Calculated properties

Compound, Case, Functional, Remark, ⁶⁷Zn quadrupole coupling constant (C_Q) [MHz]
amorphous InGaZnO4, "Zn atom (bonded to 3 O; 3.46 Å from the defect) at an O vacancy (charge +2; the missing O was bonded to 2 Ga and 1 Zn; nearest metals Ga at 2.3 Å, Zn at 2.4 Å, Ga at 2.4 Å, Ga at 3.1 Å and In at 3.5 Å)", LAK on r²SCAN geometries, such values missed their lab check; a learned potential made the glass, 51.8